Computed values

- TiIrCoAl (space group P4mm): r2SCAN lattice constant a 3.017 Å, lattice constant c 5.799 Å
- SrPtZn (space group Pnma): r2SCAN lattice constant a 7.428 Å, lattice constant b 4.478 Å, lattice constant c 7.845 Å, density 8.860 g/cm³, mean distance to the nearest neighbour 2.811 Å, shortest distance between two atoms 2.655 Å
- tetragonal spinel ZnV2O4, Pd at the Zn position, 1 of 4 replaced: r2SCAN (remark: not the ground state) lattice constant a 5.960 Å, lattice constant c 8.418 Å, mean distance from the doped site to its 4 nearest neighbours 2.138 Å, change in volume per atom 1.770 %
- Mg2Zn6S5Se3 (space group P3m1): r2SCAN lattice constant a 3.928 Å, lattice constant c 25.76 Å
- Fe2CoPt3 (space group P4/mmm): PBEsol lattice constant a 2.672 Å, lattice constant c 22.25 Å
- trirutile MgBi2O6, Li at the Bi position, 1 of 8 replaced: r2SCAN lattice constant a 4.856 Å, lattice constant c 9.677 Å, mean distance from the doped site to its 6 nearest neighbours 2.071 Å, change in volume per atom -0.305 %
- BaPtZn (space group P6_3/mmc), Al at the Zn position, 1 of 12 replaced: r2SCAN lattice constant a 4.422 Å, lattice constant c 18.56 Å, mean distance from the doped site to its 3 nearest neighbours 2.468 Å, change in volume per atom 0.425 %
- ordered Sr0.5Ca0.5Si2 (space group P-3m1), Cd at the Ca position, 1 of 4 replaced: r2SCAN lattice constant a 3.904 Å, lattice constant c 10.20 Å, mean distance from the doped site to its 6 nearest neighbours 2.999 Å, change in volume per atom 0.141 %
- SrPd3CuB (space group P6/mmm), In at the Pd position, 1 of 18 replaced: r2SCAN lattice constant a 5.585 Å, lattice constant c 7.250 Å, mean distance from the doped site to its 2 nearest neighbours 2.545 Å, change in volume per atom 1.606 %
- LaYPd2 (space group P4/mmm), Ni at the Pd position, 1 of 16 replaced: r2SCAN lattice constant a 3.547 Å, lattice constant c 7.255 Å, mean distance from the doped site to its 13 nearest neighbours 3.220 Å, change in volume per atom -0.579 %
- K2Mo3As3 (space group P-6m2), W at the Mo position (site 2 of 2), 1 of 12 replaced: r2SCAN lattice constant a 10.18 Å, lattice constant c 4.436 Å, mean distance from the doped site to its 10 nearest neighbours 2.695 Å, change in volume per atom 0.024 %
- Pb4Sn2S3Se3 (space group P1), In substituting for Sn (next to 2 S and 4 Se), 1 in 4: PBEsol lattice constant a 4.167 Å, lattice constant b 7.302 Å, lattice constant c 11.13 Å, mean distance from the doped site to its 6 nearest neighbours 2.916 Å, change in volume per atom -0.980 %
- Bi2CuO4 (space group P4/ncc), Pt substituting for Bi, 1 in 8: PBEsol (remark: not the ground state) lattice constant a 8.205 Å, lattice constant c 5.929 Å, mean distance from the doped site to its 4 nearest neighbours 2.017 Å, change in volume per atom -3.479 %
- Mg3RhCu2, (110) slab, around 9 Å in thickness: PBEsol lattice constant a 4.431 Å, lattice constant b 9.117 Å, mean distance to the nearest neighbour 2.617 Å, height between the outermost atoms 7.171 Å
- IrPS3Se (space group P-1), As at the Se position, 1 of 6 replaced: r2SCAN+D3(BJ) lattice constant a 5.783 Å, lattice constant b 6.839 Å, lattice constant c 6.843 Å, mean distance from the doped site to its 3 nearest neighbours 2.387 Å, change in volume per atom -0.912 %
- TaMo2S3Se3 (space group Cm): r2SCAN+D3(BJ) lattice constant a 12.63 Å, lattice constant b 3.300 Å, lattice constant c 9.796 Å, density 6.656 g/cm³, mean distance to the nearest neighbour 2.460 Å, β of the conventional cell 120.4 °
- LiVF6 (space group C2/m), O substituting for F (site 2 of 2), 2.78% O: PBEsol lattice constant a 9.219 Å, lattice constant b 5.391 Å, lattice constant c 5.336 Å, mean distance from the doped site to its nearest neighbour 1.782 Å, change in volume per atom 0.299 %
- AgGa2S3I (space group Cm): HSE06 lattice constant a 12.91 Å, lattice constant b 3.757 Å, lattice constant c 7.334 Å
- CoPt5 (space group P-62m): r2SCAN lattice constant a 4.760 Å, lattice constant c 4.545 Å
- CaZn (space group P63/mmc), Li substituting for Zn (site 2 of 2), 1 in 16: r2SCAN (remark: doubtful: the k-mesh, or the interpolation on it, may be too coarse) lattice constant a 4.358 Å, lattice constant c 14.11 Å, mean distance from the doped site to its 3 nearest neighbours 2.572 Å, change in volume per atom 0.141 %
- Nb14WPt (space group Cmmm), Mo at the Nb position (site 3 of 6), 1 of 28 replaced: r2SCAN lattice constant a 6.529 Å, lattice constant b 9.338 Å, lattice constant c 9.193 Å, mean distance from the doped site to its 8 nearest neighbours 2.815 Å, change in volume per atom -0.462 %
- ScAgTe2 (space group R3m): r2SCAN lattice constant a 4.261 Å, lattice constant c 22.34 Å
- Zr2Al2Si2C5 (space group R-3m), B at the C position (4-fold site), 1 of 15 replaced: r2SCAN lattice constant a 3.293 Å, lattice constant c 40.80 Å, mean distance from the doped site to its 4 nearest neighbours 1.933 Å, change in volume per atom 1.227 %
- Sc2In3Ga3N8 (space group P3m1), Cd at the Ga position (site 1 of 3), 1 of 12 replaced: r2SCAN lattice constant a 3.414 Å, lattice constant c 21.93 Å, mean distance from the doped site to its 4 nearest neighbours 2.225 Å, change in volume per atom 1.008 %